| Formula | Space group | Case | Method | Remark | Result |
|---|---|---|---|---|---|
| Li5As4 | No. 12 | nickel in an interstitial position | r2SCAN | - | E_bind (single Ni interstitial) -0.12 eV; ΔV_rel(Ni_i) 2.7 Å^3; change in total magnetic moment of the cell on adding one Ni atom 0.00 μB |
| GdInO3 | No. 185 | nickel in an interstitial position | r2SCAN | - | E_bind (single Ni interstitial) -3.32 eV; ΔV_rel(Ni_i) 10.5 Å^3; change in total magnetic moment of the cell on adding one Ni atom 0.00 μB |
| CuGa5O8 | No. 216 | nickel in an interstitial position | r2SCAN | with the framework broken | E_bind (single Ni interstitial) -3.02 eV |
| zircon-type ZrSiO4 | - | nickel in an interstitial position | r2SCAN | - | E_bind (single Ni interstitial) -4.20 eV; ΔV_rel(Ni_i) 8.3 Å^3; change in total magnetic moment of the cell on adding one Ni atom 0.00 μB |
| orthorhombic In2Mo3O12 | - | nickel in an interstitial position | r2SCAN | - | E_bind (single Ni interstitial) -1.56 eV; ΔV_rel(Ni_i) -29.1 Å^3; change in total magnetic moment of the cell on adding one Ni atom 0.00 μB |
| zinc blende InP | No. 216 | nickel in an interstitial position | r²SCAN+rVV10 | - | E_bind (single Ni interstitial) -1.37 eV; ΔV_rel(Ni_i) 3.1 Å^3; change in total magnetic moment of the cell on adding one Ni atom 0.00 μB |
| BaLa8CoSi6O26 | No. 143 | nickel in an interstitial position | r²SCAN+U | with the framework broken | E_bind (single Ni interstitial) -2.60 eV |
| GdGaO3 | Pnma | interstitial Ni | r2SCAN | with the framework broken | E_bind (single Ni interstitial) -4.37 eV |